{"formula": "(101) surface of α-cristobalite SiO₂ bearing 2.4 trimethylsiloxy and 2.4 OH groups per square nanometer", "case": "C atom (in a molecule with no bond to the surface; bonded to 3 H and C) of intact adsorbed EtCOOH, at a coverage of 0.61/nm²", "xc": "PBEsol ΔSCF on r2SCAN+rVV10 geometries", "remark": "not checked against measurements; one of several forms of this termination; at best metastable, as a reacted form is lower", "C 1s XPS binding-energy shift relative to C bonded to 3 H and C in propionic acid vapor [eV]": -0.99}
{"formula": "Ir atom dissolved interstitially in amorphous ZnSnO₃", "case": "charge state +3, EF at midgap, averaged over the lowest-energy site of each cell", "xc": "HSE06 on r2SCAN geometries", "remark": "not checked against measurements; a learned potential made the glass", "solution energy relative to an isolated Ir atom [eV]": -6.93}
{"formula": "ordered Hf₀.₅Zr₀.₅O₂", "sg": "Pc", "case": "defect pair of Al on the Zr site and F on the O site, polar orthorhombic phase, Hf and Zr in alternate (001) planes, charge -1, spin 1/2, on the O site with 1 Hf and 2 Zr at a mean 2.11 Å, about C1 symmetry, nucleus: Zr with 6 O at 2.08 to 2.44 Å and 1 F at 2.47 Å, with the most spin", "xc": "HSE06 hybrid DFT", "remark": "hardly checked against measurements for such a metal; the orbital term is left out, and may be large; the isotropic part lacks core polarization", "⁹¹Zr dipolar hyperfine term T (A∥ = a_iso + 2T) [MHz]": -13.3}
{"formula": "beta-Si3N4", "sg": "P63/m", "case": "vacancy of N next to interstitial H, on the N site with 3 Si neighbours at a mean 1.74 Å, net spin 1 μB at charge -1 and 0 μB at charge -2, in a metastable form at charge -2", "xc": "HSE06 + one-dimensional multiphonon theory", "remark": "one charge is never the lowest (negative U); such values missed their lab check badly, and real capture can be far faster", "electron capture cross-section σn at 300 K via direct multiphonon emission, defect charge q = -1 before capture [cm²]": 7e-20, "electron capture cross-section σn at 150 K via direct multiphonon emission, defect charge q = -1 before capture [cm²]": 7.7e-21, "electron capture cross-section σn at 450 K via direct multiphonon emission, defect charge q = -1 before capture [cm²]": 2.3e-19, "direct multiphonon rate coefficient for electron capture at T = 300 K into the defect with initial charge q = -1 [cm³/s]": 9.7e-13, "Eσ for electron capture near 300 K, initial charge state q = -1 [eV]": 0.08}
{"formula": "gaseous BrF3", "case": "name: bromine trifluoride", "xc": "binary-encounter-Bethe (BEB) theory on G0W0 levels//ωB97X-D3(BJ)", "remark": "not checked against measurements", "electron-impact total ionization cross section (TICS) at 200 eV [Å²]": 6.39, "electron-impact total ionization cross section (TICS) at 500 eV [Å²]": 4.14, "electron-impact total ionization cross section (TICS) at 1000 eV [Å²]": 2.62}
{"formula": "the gas-phase protolysis ZnCl2 + (CH3)3CNH2 → Zn((CH3)3CNH)Cl + HCl", "xc": "collision-limit rate theory on PBE0-D3(BJ)//ωB97X-D3(BJ)", "remark": "the same calculation in ωB97M-V missed its lab check on rates; no saddle was found, and the real rate may be far lower", "upper limit to log₁₀ k at 100 °C (high-pressure limit, k in cm³ molecule⁻¹ s⁻¹)": -23.5, "upper limit to log₁₀ k at 200 °C (high-pressure limit, k in cm³ molecule⁻¹ s⁻¹)": -20.5, "upper limit to log₁₀ k at 300 °C (high-pressure limit, k in cm³ molecule⁻¹ s⁻¹)": -18.5, "upper limit to log₁₀ k at 400 °C (high-pressure limit, k in cm³ molecule⁻¹ s⁻¹)": -17.1}
{"formula": "amorphous In-Zn oxide (In:Zn = 1:1)", "case": "O atom (bonded to 2 In and 2 Zn; 2.89 Å from the defect) at interstitial H (charge -1; as a hydroxyl; nearest metals In at 2.6 Å, Zn at 2.6 Å, In at 2.6 Å, In at 2.9 Å and Zn at 2.9 Å)", "xc": "r2SCAN meta-GGA", "remark": "not checked against measurements; a learned potential made the glass; metals trap two of the electrons, and in HSE06 such forms are almost never as stable as charge +1; includes a lasting rearrangement of the glass; without the cell's charged background, about 0.2 eV higher per unit of positive charge; with the core hole its sign may differ", "initial-state O 1s core-level shift (CLS) from the mean O binding energy in the defect-free film [eV]": 0.44, "initial-state contribution to the O 1s binding energy shift, referenced to the same atom with no defect present [eV]": 0.22}
{"formula": "amorphous In-Zn-O with In:Zn = 2:1", "case": "O atom (bonded to 2 In and 2 Zn; 3.12 Å from the defect) at an O vacancy with one H 3.7 Å away (charge -1; as H on metal; the missing O was bonded to 1 In and 2 Zn; the metals nearest to the vacant site are Zn at 1.7 Å, In at 1.8 Å, Zn at 1.8 Å, Zn at 3.0 Å and In at 3.4 Å)", "xc": "LAK on r2SCAN geometries", "remark": "such values missed their lab check; a learned potential made the glass; it may ionize in a larger cell; metals trap two of the electrons, and in HSE06 such forms are almost never as stable as charge +1", "nuclear quadrupole coupling constant C_Q of ¹⁷O [MHz]": -1.63}
{"formula": "amorphous phase of In-Ga-Zn-O with 1:1:4 cation stoichiometry", "case": "O atom (bonded to 1 In, 1 Ga and 2 Zn at 1.88 to 2.24 Å), non-defective cell, melt-quench realization 5", "xc": "r2SCAN with semicore states", "remark": "such values missed their lab check; a learned potential made the glass", "nuclear quadrupole coupling constant C_Q of ¹⁷O [MHz]": 2.89}
{"formula": "ferroelectric orthorhombic HfO₂", "case": "defect pair of N on the O site and H in an interstitial position, charge +1, spin 1/2, on the O site with 3 Hf at a mean 2.10 Å, about C1 symmetry, nucleus: N with 1 H at 1.02 Å and 3 Hf at 2.13 to 2.49 Å, part of the defect and with the most spin", "xc": "DD-PBE0 on HSE06 geometries", "remark": "this charge is never the stable one; the electron may be partly the host's own", "a_iso(¹⁴N) [MHz]": 16.8, "¹⁴N anisotropic hyperfine constant b (A∥ = a + 2b) [MHz]": 32.2, "site spin magnetisation (Voronoi-cell integration) [electrons]": 0.618}
{"formula": "otherwise uncovered (112̄0) surface of InN", "case": "reaction C2H5* + H* → C2H6(g) (recombinative desorption) at two bonded surface atoms (In-C2H5 and N-H), 1.40 nm² supercell", "xc": "r2SCAN+rVV10", "remark": "not checked against measurements", "ΔE_rxn (separated products) [eV]": 1.05, "ΔEr to the adsorbed product state, prior to desorption [eV]": 0.69, "energy cost of desorbing the gaseous product from the surface [eV]": 0.36}
{"formula": "MoN", "sg": "Pnma", "case": "Ar bound to the Mo vacancy, Ar coordinated by 6 N and 8 Mo", "xc": "r2SCAN meta-GGA", "minimum Ar-N distance [Å]": 2.42, "minimum Ar-Mo distance [Å]": 2.74, "distance from Ar to the nearest ideal Mo lattice site (vacant) [Å]": 0.15}